Computed values

| compound | symmetry | system | functional | remark | surface energy γ [J/m²] | experiment |
|---|---|---|---|---|---|---|
| NbSiAs | P4/nmm | (100) surface, 8.7 Å film | DFT-PBEsol | - | 2.10 | - |
| monoclinic ordered Hf0.5Ti0.5O2 | C2 | (100) surface, 7.3 Å thick film | DFT-PBEsol | - | 1.04 | - |
| MnCo | Pm-3m | (110) surface, 7.9 Å film | PET-OMat-S (machine-learned potential) | - | 2.39 | - |
| quartz (SiO2) | P3_221 | (0001) surface, 9.1 Å thick film | DFT-PBE | doubtful: it includes the strain energy of another functional's geometry | 2.23 | SiO2 (quartz, P3121): mean surface energy = 0.78 J/m² (powder) |
| monoclinic ordered Al0.75In0.25P0.5Sb0.5 | Cm | (010) surface, 8.4 Å thick film | PET-OMat-S+D3(BJ) (machine-learned potential) | - | 0.79 | - |
| Sn2Si3C4Ge | R3m | (11-20) surface, 6.8 Å film | DFT (LDA) | doubtful: it includes the strain energy of another functional's geometry | 1.50 | - |
| hexagonal SrAlGe | P-6m2 | (11-20) surface, 12.9 Å thick film | r²SCAN+SOC | - | 0.84 | - |
| 3C-Ag | - | (110) surface, 4.4 Å thick film | DFT-PBEsol | doubtful: it includes the strain energy of another functional's geometry | 1.22 | Ag (Fm-3m): mean surface energy = 1.14 J/m² |
| tetragonal SrC2 | I4/mmm | (110) surface, 8.7 Å film | DFT-r2SCAN | - | 0.42 | - |
| orthorhombic NiSi | Pmmn | (010) surface, 6.5 Å thick film | vdW-DF2 | doubtful: it includes the strain energy of another functional's geometry | 1.12 | - |
| cohenite (Fe3C) | - | (100) surface, 12.5 Å thick film | DFT-PBE | - | 2.98 | - |
| tetragonal Li2CaSiO4 | I-42m | (100) surface, 12.6 Å thick film | DFT-r2SCAN | - | 1.20 | - |